CaRhIn4 (Pmma), r2SCAN structure, axes b < c < a
functional: HSE06 + Boltzmann transport with a constant relaxation time
remark: the same calculation in r2SCAN missed its lab check on Hall coefficients for a constant mean free path
ordinary low-field Hall coefficient R_H for B ∥ a at 295 K (negative for electrons): 7.21 ×10⁻¹⁰ m³/C
295 K ordinary Hall coeff. (low field, B along b, − for electrons, + for holes): 10.0 ×10⁻¹⁰ m³/C
ordinary part of the weak-field Hall coefficient at 295 K for H//c (R_H < 0 if electron-like): 7.61 ×10⁻¹⁰ m³/C
ordinary Hall coefficient R_0 in the weak-field limit at 295 K, averaged over directions (negative for electron-like carriers): 8.28 ×10⁻¹⁰ m³/C